## TaN in P-6m2, dissolved Ni, rich limits set by the pure elements or spontaneous vacancies, ignoring other compounds
RPBE on r2SCAN geometries results
remark: the same calculation in r2SCAN missed its lab check; may not be converged with the cell's size; this route is in doubt
equilibrium activation energy of diffusion by N vacancies, from its most stable site (Ta-rich): 6.08 eV
equilibrium activation energy of diffusion by N vacancies, from its most stable site (N-rich): 11.75 eV